First-principles data

| Formula | Case | Functional | Remark | Segregation energy from its most stable form, off the lattice sites beside an empty Si site, in bulk TiSi2 (negative if bound) [eV] |
|---|---|---|---|---|
| C in place of Si at the coincidence-lattice heterointerface of C54 TiSi2(001) and N-terminated TiN(111) | substituting for Si 3.9 Å from the interface plane, one solute atom per 1.38 nm², matched at 7:19 surface cells, rotated by 4.2°, TiN strained by -3.1% and -3.6%, with a the shortest axis and c the longest | DFT (r2SCAN) | not checked against measurements; an idealized interface, with no sites tried inside the TiN; the solute relaxes over 1 Å off that site | -2.37 |